formula; case; method; remark; result
CH-covered Si-terminated NbSi2(10-12); slab area 1.53 × 10⁻¹⁴ cm² per cell; rev-vdW-DF2; "not checked against measurements; the surface itself rearranges"; "E_f per adsorbate at 7.8 nm⁻² (average, referenced to CH4(g) and H2(g)) 1.21 eV; E_f per adsorbate at 9.8 nm⁻² (average, referenced to CH4(g) and H2(g)) 1.30 eV; E_f per adsorbate at 10.4 nm⁻² (average, referenced to CH4(g) and H2(g)) 1.33 eV"
an adlayer of atomic Br on Si-terminated tetragonal MoSi2(112); 1.24 nm² cell; rev-vdW-DF2; "not checked against measurements; the surface itself rearranges"; "E_f per adsorbate at 6.5 nm⁻² (average, referenced to Br2(g)) -1.70 eV; E_f per adsorbate at 8.1 nm⁻² (average, referenced to Br2(g)) -1.55 eV; E_f per adsorbate at 9.7 nm⁻² (average, referenced to Br2(g)) -1.34 eV"
Mo(111) surface with a cyclopentadienyl adlayer; slab area 1.55 × 10⁻¹⁴ cm² per cell; r2SCAN+rVV10//rev-vdW-DF2; not checked against measurements; "E_f per adsorbate at 0.6 nm⁻² (average, referenced to CH4(g) and H2(g)) 4.15 eV; E_f per adsorbate at 1.3 nm⁻² (average, referenced to CH4(g) and H2(g)) 4.33 eV; E_f per adsorbate at 1.9 nm⁻² (average, referenced to CH4(g) and H2(g)) 4.41 eV; E_f per adsorbate at 2.6 nm⁻² (average, referenced to CH4(g) and H2(g)) 4.55 eV; E_f per adsorbate at 3.9 nm⁻² (average, referenced to CH4(g) and H2(g)) 4.91 eV; E_f per adsorbate at 4.5 nm⁻² (average, referenced to CH4(g) and H2(g)) 5.22 eV"
P adatom overlayer on Rh(211); slab area 1.07 × 10⁻¹⁴ cm² per cell; r2SCAN+rVV10//rev-vdW-DF2; the slab's lower magnetic state isn't used; E_f per adsorbate at 13.1 nm⁻² (average, referenced to PH3(g) and H2(g)) -1.65 eV
CN adsorbed on Co/Si-terminated CoSi(100); slab area 1.17 × 10⁻¹⁴ cm² per cell; rev-vdW-DF2; "not checked against measurements; the surface itself rearranges; at best metastable in rev-vdW-DF2; lies above a mixture of thinner and denser layers in rev-vdW-DF2"; adsorbate formation energy, averaged over all adsorbates at 10.2/nm², with respect to CH4(g), NH3(g) and H2(g) 2.88 eV
an adlayer of N(CH3)2 on Si-terminated C49-TiSi2(021) (axes a < c < b); 1.36 nm² cell; r2SCAN+rVV10//rev-vdW-DF2; not checked against measurements; "adsorbate formation energy, averaged over all adsorbates at 0.7/nm², with respect to CH4(g), NH3(g) and H2(g) 0.82 eV; adsorbate formation energy, averaged over all adsorbates at 1.5/nm², with respect to CH4(g), NH3(g) and H2(g) 0.85 eV; adsorbate formation energy, averaged over all adsorbates at 2.2/nm², with respect to CH4(g), NH3(g) and H2(g) 1.05 eV; adsorbate formation energy, averaged over all adsorbates at 2.9/nm², with respect to CH4(g), NH3(g) and H2(g) 1.16 eV; adsorbate formation energy, averaged over all adsorbates at 3.7/nm², with respect to CH4(g), NH3(g) and H2(g) 1.26 eV; adsorbate formation energy, averaged over all adsorbates at 4.4/nm², with respect to CH4(g), NH3(g) and H2(g) 1.35 eV"
layer of Mo adatoms on the Si-terminated (110) surface of Mo3Si; slab area 1.35 × 10⁻¹⁴ cm² per cell; r2SCAN+rVV10//rev-vdW-DF2; not checked against measurements; "average formation energy per adsorbate at a coverage of 0.7 nm⁻², relative to bulk Mo 1.27 eV; average formation energy per adsorbate at a coverage of 17.7 nm⁻², relative to bulk Mo 0.40 eV"
an adlayer of acac on Si-terminated CoSi2(111); 1.12 nm² cell, acac: acetylacetonate; r2SCAN+rVV10//rev-vdW-DF2; not checked against measurements; "adsorbate formation energy, averaged over all adsorbates at 0.9/nm², with respect to CH4(g), H2O(g) and H2(g) 4.79 eV; adsorbate formation energy, averaged over all adsorbates at 1.8/nm², with respect to CH4(g), H2O(g) and H2(g) 4.82 eV; adsorbate formation energy, averaged over all adsorbates at 2.7/nm², with respect to CH4(g), H2O(g) and H2(g) 4.94 eV"
OH overlayer on the Si-terminated (011) face of PtSi (b < a < c axis setting); slab area 1.58 × 10⁻¹⁴ cm² per cell; rev-vdW-DF2; "not checked against measurements; the surface itself rearranges; lies above a mixture of thinner and denser layers in rev-vdW-DF2"; "E_f per adsorbate at 7.6 nm⁻² (average, referenced to H2O(g) and H2(g)) -1.14 eV; E_f per adsorbate at 10.1 nm⁻² (average, referenced to H2O(g) and H2(g)) -0.97 eV"
Ru(10-11) surface with a cyclopentadienyl adlayer; slab area 1.59 × 10⁻¹⁴ cm² per cell; r2SCAN+rVV10//rev-vdW-DF2; "not checked against measurements; a forced packing, past saturation"; E_f per adsorbate at 4.4 nm⁻² (average, referenced to CH4(g) and H2(g)) 5.07 eV